DFT results

Crystal  Space group  Case  Theory  Remark  Result
the reaction CH3NHC* → CH3NC* + H* on Si-terminated MnP-type RhSi(011) (axes b < a < c)  -  -  harmonic transition-state theory on r2SCAN+rVV10//rev-vdW-DF2  the same calculation in rev-vdW-DF2 missed its lab check on barriers  lg(k_fwd/s⁻¹) at 200 °C 3.3; lg(k_fwd/s⁻¹) at 300 °C 5.0; lg(k_fwd/s⁻¹) at 400 °C 6.2; log10 of the reverse reaction rate per site in s⁻¹ at unit coverages and 300 °C 4.1
Cu  #225  uniaxial tension along [111] superimposed on a constant hydrostatic tensile stress of 2 GPa, other stress components relaxed, stress and strain relative to the hydrostatic state  DFT-r2SCAN  past the first instability in r2SCAN  minimum eigenvalue of the acoustic tensor at 12.5% tensile strain -2.0 GPa; minimum eigenvalue of the acoustic tensor at 15% tensile strain -6.7 GPa; minimum eigenvalue of the acoustic tensor at 17.5% tensile strain -10.7 GPa
AlH(acac)* → AlH* + acac* on Ir(111)  -  acac: acetylacetonate  RPBE//rev-vdW-DF2  this method puts whole depositions too far uphill  reaction energy with each species adsorbed separately 2.36 eV
single Si-for-Mo substitution in the uppermost atomic plane of Mo(111)  -  -  rev-vdW-DF2  -  Si height above the topmost atoms of the clean surface -0.02 Å; shift of Si from its lattice site 0.02 Å; distance between Si and the closest Mo atom 2.53 Å; Si Bader charge -0.44 e; maximum host-atom displacement 0.10 Å
AlBr on Al/Sc-terminated Al3Sc(111)  -  -  detailed balance with unit sticking on RPBE//rev-vdW-DF2  the same calculation in rev-vdW-DF2 missed its lab check on binding energies  log10 k_des (s⁻¹) at 200 °C -2.6; log10 k_des (s⁻¹) at 300 °C 0.6; log10 k_des (s⁻¹) at 400 °C 2.8
amorphous oxide with a metal composition of In:Ga:Zn = 10:1:1  -  In atom (bonded to 6 O at 2.04 to 2.52 Å), pristine, quenched model 3  HSE06 on r2SCAN geometries  such values missed their lab check, which had only other elements; a learned potential made the glass  ¹¹⁵In quadrupolar coupling constant C_Q -357 MHz
dried a-SiO2 with strained, exposed Si atoms and 1.4 free OH groups per nm²  -  C atom (bonded to 3 H and O) of intact adsorbed SiMe3(OMe), 0.69 nm⁻² coverage  r2SCAN on r2SCAN+rVV10 geometries  one small patch, and a learned potential made the glass; the surface is metastable, as it has a lower form  C Bader charge (ground state) 0.42 e; net Bader charge of the core-ionized carbon atom, core-hole charge included -0.60 e; gain in QTAIM electron population of the adsorbate due to the core hole (exaggerates the charge transfer) 0.10
magnesium–cesium neutral-atom pair in isolation  -  lowest-energy state found, classical scattering from the repulsive branch, Cs incident on Mg at rest, as a function of laboratory energy  scalar-relativistic r2SCAN  not checked against measurements  nuclear stopping cross section at 647 eV 736 eV Å²; nuclear stopping cross section at 1940 eV 1220 eV Å²; nuclear stopping cross section at 6468 eV 2020 eV Å²; nuclear stopping cross section at 19405 eV 2820 eV Å²
AlN  -  Zr atom occupying an Al lattice site (Zr_Al), uncharged, spin moment 1 μB per defect, 1e20 defects per cm³  r2SCAN + T-matrix and Boltzmann transport  this method missed its lab check; leaves out scattering by the defect's spin or reorientation; the change in the bonds probably reaches beyond the atoms calculated; the force constants are rough  average phonon-defect scattering rate at 2 THz due to the mass difference only 0.81 ns⁻¹; average phonon-defect scattering rate at 3 THz due to the mass difference only 6.0 ns⁻¹; average phonon-defect scattering rate at 4 THz due to the mass difference only 38 ns⁻¹; average phonon-defect scattering rate at 6 THz due to the mass difference only 200 ns⁻¹; average phonon-defect scattering rate at 8 THz due to the mass difference only 60 ns⁻¹; average phonon-defect scattering rate at 12 THz due to the mass difference only 63 ns⁻¹
substrate-free HfO2 film 8 cation layers thick, cut parallel to the (112) plane of the tetragonal P42/nmc crystal  -  hkl in the 3.6 × 3.6 × 5.2 Å cell setting, NH-for-O substitution at 3 per 36 Å² on each face  one-shot HSE06 on r2SCAN+rVV10 orbitals and geometries  not checked against measurements; sensitive to the arrangement of H; the k-mesh can miss a band edge  ionisation energy I (mean of top and bottom faces) 5.21 eV; electron affinity χ (two-surface average) 0.89 eV; calculated band gap (counting any surface states) 4.32 eV
RuAl(110) (clean surface)  -  C atom (bonded to H and 2 C, and to Ru of the surface; one of 4 alike) of intact adsorbed CpH, 1.00 nm⁻² coverage  PBEsol ΔSCF on r2SCAN+rVV10 geometries  its lab check passed, but had no case like this  BE(C 1s) relative to the Fermi edge with single-line experimental calibration 283.86 eV
low-density amorphous InGaZnO4 (4.75 g/cm³)  -  O atom (bonded to 2 In and 1 Ga; 2.60 Å from the defect) at interstitial H (charge -1; as a hydroxyl; nearest metals In at 2.6 Å, Zn at 2.7 Å, In at 2.7 Å, Ga at 3.0 Å and Ga at 3.1 Å)  LAK on r2SCAN geometries  such values missed their lab check; a learned potential made the glass; metals trap two of the electrons, and in HSE06 such forms are almost never as stable as charge +1  ¹⁷O quadrupolar coupling constant C_Q 5.28 MHz
Mo3Al8  #12  off-center Cl on the Mo site, the 4i Mo site, cell with β = 101°  DFT-r2SCAN  -  point-defect relaxation volume from a 220-site supercell calculation 9.9 Å3; nearest defect atom–Al distance 2.39 Å; off-centre displacement of the Cl defect atom from its site 1.09 Å
V_O with 2 N substituted for 2 adjacent O near the amorphous SiO2/amorphous InGaZnO4 interface (model 2)  -  2.3 Å deep in a-InGaZnO4, measured from interface 1  DFT-HSE06  one site in one model; a metastable level; the glass itself may hold the carrier; the defect moves or rebonds away from this site; includes a wider rearrangement of the stack; an unsure charge correction; its depth differs with its charge; this method missed its lab check  thermodynamic charge-state transition energy (+2/+1) measured from the valence band top of amorphous InGaZnO4 1.69 eV
amorphous oxide with a metal composition of In:Ga:Zn = 5:1:6  -  In atom (neighbours O at 2.13, 2.22, 2.25, 2.26 and 2.31 Å; H at 1.89 Å; nearest metal Zn at 3.15 Å; 1.89 Å from the defect) at interstitial H (charge -1; as H on metal; nearest metals In at 1.9 Å, In at 2.0 Å, In at 2.2 Å, Zn at 2.9 Å and In at 3.5 Å)  LAK on r2SCAN geometries  such values missed their lab check, which had only other elements; a learned potential made the glass; usually not the lowest form at this charge; includes a lasting rearrangement of the glass  ¹¹⁵In quadrupolar coupling constant C_Q -170 MHz; electric field gradient asymmetry parameter 0.11
initially bare Ag(111), after adsorbing 3.5 I per nm²  -  reaction 1/2 I2(g) → I(surface), 0.86 nm² cell  RPBE//r2SCAN+rVV10  r2SCAN+rVV10 missed its lab check  mean differential reaction energy over the range from zero to this coverage -1.01 eV; mean ΔE_rxn from 1.2 nm⁻² up to this coverage -1.06 eV
BH2OH(a) → BHOH(a) + H(a) on the W(110) facet  -  -  RPBE//rev-vdW-DF2  -  activation energy (Ea) relative to the adsorbed reactant state 0.17 eV; transition-state energy relative to the gas-phase reactant -1.49 eV
gas-phase reaction BF3(OH2) → BF3 + H2O  -  -  ωB97M(2)//PBE0-D3(BJ)  this method missed its lab check  bond dissociation energy at 298 K (as an enthalpy) 30.5 kJ/mol
CH3C(O)C(CH)CH2(a) → CH2C(CH)C(CH2)O(a) + H(a) on the Ru(10-11) facet  -  -  optB88-vdW//rev-vdW-DF2  not checked against measurements  reaction energy with each species adsorbed separately -0.16 eV
interstitial H in amorphous In-Ga-Zn oxide (In:Ga:Zn = 1:3:6)  -  -  DD-PBE0  a learned potential made the glass; not checked against measurements; only 16 of 32 sites gave a value; a larger cell would probably lower r2SCAN's barrier at some sites  σ of the lowest single-hop energy barrier over sites, metal-bound H → hydroxyl, charge -1 0.33 eV
amorphous Ga-Zn oxide (Ga:Zn = 2:1)  -  O atom (bonded to 2 Ga and 2 Zn at 1.90 to 2.12 Å), defect-free, quenched sample 1  r2SCAN with semicore states  such values missed their lab check; a learned potential made the glass  ¹⁷O quadrupolar coupling constant C_Q -2.31 MHz
Al(110) slab, initially bare, with S surface coverage of 8.9 atoms per square nanometre  -  periodic surface cell, 0.90 nm² in area  r2SCAN+rVV10  a rebuilt layer, which a real surface needn't reach  mean Bader charge before modification of surface Al bonded to 3 S of the added atoms -0.07 e; avg. Bader partial charge, surface Al carrying 3 added S, after modification 1.31 e; initial mean bond distance to back-bonded Al neighbors, intact bonds, for surface Al that takes up 3 added S 2.787 Å; mean Al–Al back-bond length after modification, intact back bonds of surface Al bonded to 3 added S 2.918 Å
near-interface regular oxygen atom, a-HfO2 on a-In2O3  -  0.6 Å into the amorphous In2O3 from interface 1, total charge +1, reaction: O-H → H on another O, sought towards the channel's middle  r2SCAN + transition-state theory with a kT/h prefactor  one path at one site in one model; not checked against measurements  log10 of the forward rate constant (s⁻¹) from the ZPE-corrected barrier at 125 °C 6.7; log10 of the forward rate constant (s⁻¹) from the ZPE-corrected barrier at 400 °C 9.4; log10(k_rev/s⁻¹) with zero-point energy correction at 125 °C 8.1; log10(k_rev/s⁻¹) with zero-point energy correction at 400 °C 10.3
a-SiN:H ([H] = 20 at.%, cell composition Si44N62H26)  -  one H2 molecule, lowest-energy site in one cell, centered 2.17 Å from the nearest atom of the pristine glass, shortest H–H contact 2.12 Å  rev-vdW-DF2 on r2SCAN+rVV10 geometries  not checked against measurements; the glass is a bond-switching model  E_sol (vs. free gas, < 0 if bound) -0.06 eV